With PBEsol, we obtain for the (001) surface of IrBi2 (C2/m) (17.5 Å film) a surface energy of 0.6 J/m².
Calculations on the (110) facet of Al₂AgMn (P4/mmm, no. 123) (7.9 Å thick film) with MS-B86bl (remark: doubtful: it includes the strain energy of another functional's geometry) yield a surface energy of 1.4 J/m².
With HSE06, we obtain for the (10-10) surface of MgLaCu2 (P63/mmc) (7.9 Å film) (remark: doubtful: it includes the strain energy of another functional's geometry) a surface energy of 1.2 J/m².
Calculations on the (110) facet of Rh₈W (I4/mmm, no. 139) (11.4 Å thick film) with HSE06 (remark: doubtful: it includes the strain energy of another functional's geometry) yield a surface energy of 2.5 J/m².
With r2SCAN, we obtain for the (110) facet of TaCs₂F₂Br₄ (C2/m, no. 12) (18.3 Å thick film) a surface energy of 0.1 J/m².
With HSE06, we obtain for the (100) surface of Fe4Pd5 (I4/mmm) (8.0 Å film) (remark: doubtful: it includes the strain energy of another functional's geometry) a surface energy of 1.6 J/m².
With HSE06, we obtain for the (010) surface of In4AlP2Sb3 (Cm) (8.7 Å film) a surface energy of 0.5 J/m².
Calculations on the (110) facet of Au₄PtY₅ (P4/mmm, no. 123) (10.0 Å thick film) with PBEsol yield a surface energy of 1.1 J/m².
With r2SCAN, we obtain for the (010) facet of Pt₂B (Pnnm, no. 58) (5.6 Å thick film) a surface energy of 2.1 J/m².
Calculations on the (100) facet of Ga₂AsSb (Pmn2₁, no. 31) (10.4 Å thick film) with HSE06 yield a surface energy of 0.6 J/m².
Calculations on the (100) facet of ZrS (P4/nmm, no. 129) (12.5 Å thick film) with HSE03 (remark: doubtful: it includes the strain energy of another functional's geometry) yield a surface energy of 1.2 J/m².
With LDA, we obtain for the (101) facet of Cu₂Pd₃V (P4/mmm, no. 123) (13.2 Å thick film) (remark: doubtful: it includes the strain energy of another functional's geometry) a surface energy of 2.4 J/m².
Calculations on the (001) facet of Ta₂Cr₂C₃ (C2/m, no. 12) (9.7 Å thick film) with PBEsol+SOC yield a surface energy of 2.5 J/m².
Calculations on the (100) surface of Pt5Cu (C2/m) (17.4 Å film) with MACE-MPA-0 (machine-learned potential) yield a surface energy of 1.8 J/m².
Calculations on the (001) facet of Ni₂SeTe₂ (P1̄, no. 2) (14.9 Å thick film) with PBEsol yield a surface energy of 0.3 J/m².
With MACE-MPA-0 (machine-learned potential), we obtain for the (112̄0) facet of KHS (R3m, no. 160) (7.4 Å thick film) a surface energy of 0.2 J/m².